Calculated properties

DFT (PBEsol) predicts that SrSn2Te3 in Immm (remark: without LO-TO splitting) has a highest-frequency Γ mode without LO–TO splitting of 157 cm-1.